MgAg2TiSe4 in I-4, (100) surface, 14.8 Å film by HISS → E_vac − E_VBM 6.88 eV
Sr3Ta2O7 in I4/mmm, neutral vacancy on the Ta sublattice (V_{Ta}), supercell size: 24 atoms, reference: pure elements by optPBE-vdW (remark: doubtful: it includes the strain energy of another functional's geometry) → formation energy E_f 3.99 eV
cubic antiperovskite Na3TeH, neutral vacancy on the Te sublattice (V_{Te}), supercell size: 40 atoms, reference: pure elements by vdW-DF2 (remark: doubtful: it includes the strain energy of another functional's geometry) → formation energy E_f 4.62 eV
V2CdBr6, neutral vacancy on the Br sublattice (v_{Br}) (next to 1 Cd and 2 V) in a sheet, supercell size: 27 atoms, reference: pure elements by MACE-MPA-0 (machine-learned potential) (remark: not the ground state) → formation energy E_f 2.65 eV
Sc4PdGa3 in P4/mmm, neutral vacancy on the Sc sublattice (V_{Sc}) (14-fold site), 32-atom host supercell by DFT-HSE06 → D(E) averaged from about 0.4 eV below to about 0.4 eV above E_F 0.406 states/eV per atom
SnGe8C in Cm by DFT-HSE06 → D(E) averaged from about 0.4 eV below to about 0.4 eV above E_F 0.064 states/eV per atom
Sc4Au3In in R-3m, neutral Sc antisite on the Au site (Sc_{Au}) (8-fold site), 32-atom host supercell by DFT-r2SCAN → D(E) averaged from about 0.4 eV below to about 0.4 eV above E_F 0.863 states/eV per atom
Au6In3Sb2(001) surface in P2_1/c, d_slab = 4.9 Å by DFT-HSE06 → calculated band-gap energy 0.00 eV
SrGa4O7 in C2/c by mBJ → calculated largest gap near E_F 4.969 eV, calculated electronic gap between occupied and empty levels 4.969 eV
Al2C in P-3m1, Sn substituting for Al, 1 in 18 by DFT (LDA) → D(E) averaged from about 0.4 eV below to about 0.4 eV above E_F 0.142 states/eV per atom
MgLaYAg(110) surface in P4mm, d_slab = 5.3 Å by MS-PBEl → D(E) averaged from about 0.2 eV below to about 0.2 eV above E_F 0.876 states/eV per atom
YCuSe2(11-20) surface in P3m1, d_slab = 6.1 Å by PET-OMat-S (machine-learned potential) → surface energy 0.57 J/m^2
MgSc5Se6 in C2/m, neutral vacancy on the Se sublattice (V_{Se}) (site 2 of 2), 36-atom host supercell by DFT-PBEsol → D(E) averaged from about 0.4 eV below to about 0.4 eV above E_F 0.556 states/eV per atom
Sn2As2STe4 in C2/m by rev-vdW-DF2 → V/N 28.2 A^3/atom
Ge4C(110) surface in C2/m, d_slab = 10.8 Å by PET-OMat-S (machine-learned potential) → surface energy 0.80 J/m^2
RbKS in Pnma, Se atom occupying a S lattice site (Se_{S}), 1-in-8 replacement by HISS → calculated largest gap near E_F 3.663 eV, calculated electronic gap between occupied and empty levels 3.663 eV
SrEuMg2Bi4 in Cmcm by MACE-MPA-0 (machine-learned potential) → polycrystalline shear wave velocity 1.684 km s⁻¹, elastic Debye temperature θ_D 175.3 K
CaYO2Cl(010) surface in C2/m, d_slab = 3.9 Å by DFT-PBEsol → surface energy 0.74 J/m^2
HfI3 in P-31m, neutral interstitial I (I_{i}), iodine-rich, 24 atoms/cell by SCAN (remark: doubtful: it includes the strain energy of another functional's geometry) → formation energy E_f 0.90 eV
Sr3Mg4La in P4/mmm, Ca substituting for Sr (8-fold site), 1 in 12 by vdW-DF-cx → D(E) averaged from about 0.4 eV below to about 0.4 eV above E_F 0.908 states/eV per atom
Y3Pd2Cu in P-3m1, Ag atom occupying a Pd lattice site (Ag_{Pd}) (site 3 of 3), 1-in-12 replacement by DFT-r2SCAN → D(E) averaged from about 0.4 eV below to about 0.4 eV above E_F 0.629 states/eV per atom
ZrNi2Si, (10-10) film, about 10 Å thick (on the ordered crystal's own axes), with Ru for the outermost Ni by DFT-PBEsol → D(E) averaged from about 0.2 eV below to about 0.2 eV above E_F 0.575 states/eV per atom
Cu3Si2(10-11) surface in R-3m, d_slab = 9.3 Å by AM05 → D(E) averaged from about 0.2 eV below to about 0.2 eV above E_F 0.313 states/eV per atom
AgCu9(110) surface in Pmmm, d_slab = 8.3 Å by r2SCAN+rVV10 → electron work function 4.81 eV